DFT results

Within PET-OMat-S (machine-learned potential), the (110) face of Mn2PtPd (Pmmm) (6.6 Å thin film) (remark: not the ground state) is found to have a surface energy of 1.27 J/m2.
Within HSE06, the (110) surface of Mg2NiAg (Fm-3m) (4.5 Å film) (remark: doubtful: it includes the strain energy of another functional's geometry) is found to have a surface energy of 0.95 J/m2.
Within r2SCAN+D3(BJ), the (10-11) face of SrOs2O6 (P-31m) (13.6 Å thin film) is found to have a surface energy of 0.88 J/m2.
The (100) face of TeSe5 (C2) (10.5 Å thin film) was studied in r2SCAN (remark: doubtful: it includes the strain energy of another functional's geometry), where its surface energy equals 0.24 J/m2.